Crystal; Case; Method; Remark; Cl-Mo separation at the saddle point (bond formed in the reaction) [Å]; C-O separation at the saddle point (bond formed in the reaction) [Å]; Carbon-chlorine distance in the transition-state geometry, for the bond that breaks [Å]; Lower bound on the magnitude of the transition-state imaginary frequency [cm⁻¹]
bare α-MoO3(010); ligand transfer O* + COCl2 → O-COCl* + Cl*, which hands Cl to a top Mo atom (originally bonded to 6 O), 1.29 nm² cell; r²SCAN+rVV10; the slab may be too thin; 2.81; 1.73; 2.15; 393